Computed values

1. ordered LaNi2Ga0.5Al0.5 in P-3m1: DFT-r2SCAN N(EF) 0.71 per eV per atom
2. cubic perovskite YRh3B: DFT-r2SCAN relative change in magnetic moment per unit volumetric strain, (dM/M)/(dV/V) 6.39, modulus of hydrostatic compression 195 GPa
3. Bi1 O6 Sr2 Y1 in C2/m: DFT-r2SCAN volume 14.9 Å³/atom
4. Al3 La1 Ru1 in P6_3/mmc: DFT-r2SCAN volume 20.4 Å³/atom
5. fcc Sc: DFT-r2SCAN imaginary part of the interband dielectric function at 0.5 eV 22, imaginary part of the interband dielectric function at 0.75 eV 32, imaginary part of the interband dielectric function at 1 eV 28, imaginary part of the interband dielectric function at 1.25 eV 26, imaginary part of the interband dielectric function at 1.5 eV 17, imaginary part of the interband dielectric function at 2 eV 11
6. Ag1 Er1 Ge1 in P-62m: DFT-r2SCAN 5d-projected electron count per Er site in the occupied bands 2.1, normalized first moment of the occupied Er 5d projected density of states about EF -2.80 eV, 4d-projected electron count per Ag site in the occupied bands 9.7, normalized first moment of the occupied Ag 4d projected density of states about EF -5.45 eV, 4s-projected electron count per Ge site in the occupied bands 1.4, normalized first moment of the occupied Ge 4s projected density of states about EF -9.00 eV
7. Ba3 Ge1 Pd3 in Cmcm: DFT-r2SCAN mean Bader basin volume V_Bader of Ba 28.4 Å³, mean Bader basin volume V_Bader of Pd 26.9 Å³, mean Bader basin volume V_Bader of Ge 26.8 Å³
8. ScTiP in Pnma: DFT-r2SCAN first-neighbor distance r(Ti–P) 2.54 Å, first-neighbor distance r(Sc–P) 2.73 Å
9. Cs3CeHo2Te6 in C2/m: r2SCAN+rVV10 E_form -1.66 eV/atom
10. C24H18Cl4N2O8 in P-1: r2SCAN+rVV10 m*_DOS (electrons) 17 mₑ, 300 K effective density of conduction-band states NC 1.7e+21 cm^-3, CB1–CB2 separation 0.80 eV, mh* 27 mₑ, density-of-states mass md* for holes 14 mₑ, effective density of states in the valence band at 300 K 1.3e+21 cm^-3
11. Al1 Te1 in R3m: r2SCAN+rVV10 mean Bader basin volume V_Bader of Al 11.7 Å³, mean Bader basin volume V_Bader of Te 47.6 Å³
12. Ca2 O8 Sn3 in P6_3mc: DFT-HSE06 calculated band gap 3.92 eV